DFT-HSE06 run on Ag0.467Cu1.533ZnSnS4 (I-42m, No. 121), substitutionally disordered alloy finished: computed bandgap energy = 1.13 eV
DFT-HSE06 run on Ge0.875Pd0.125S (Pnma, No. 62), substitutionally disordered alloy (remark: The cell didn't keep the structure that is given, since its atoms moved up to 1.1 Å from their sites, so its values are those of a distorted form) finished: computed bandgap energy = 0.58 eV